K2Mo2O7 in C2/m, #12 by HSE06 → theoretical band gap Eg 5.52 eV